- reaction MoCp(CO)2(NO)* → Mo(cyclo[CCHCHCHCH])(CO)2(NO)* + H* on Mo(110) precovered with 6.8 O per nm², supercell area of 1.75 nm²: r2SCAN+rVV10//rev-vdW-DF2 (remark: the same calculation in rev-vdW-DF2 missed its lab check on clean surfaces' barriers; an adsorbed state may be short-lived; the barrier may be too high, as the path starts above the reactants' lowest state) barrier height from the adsorbed reactant to the transition state 1.93 eV